Calculated properties

Task: estimate the DFT (r2SCAN) result for CsTlO2 (P63/mmc).
Answer: net magnetic moment 0.00 μB per atom

Task: estimate the DFT (r2SCAN) result for Fe₂Ni₅ (#15).
Answer: net magnetic moment 1.37 μB per atom

Task: estimate the HSEsol result for Ag2HgSnTeS3 (Cm).
Answer: net magnetic moment 0.00 μB per atom

Task: estimate the DFT (r2SCAN) result for YGaN₂ (#33).
Answer: net magnetic moment 0.00 μB per atom